At the ωB97X-D3(BJ) level, gaseous MoSF2⁺ (doublet, cation of: difluorosulfidomolybdenum) shows a Mo–S separation of 2.023 Å, a r(Mo-F) (center to ligand) of 1.789 Å, an angle subtended at Mo by two F atoms of 127 degrees and a F–Mo–S valence angle of 109 degrees.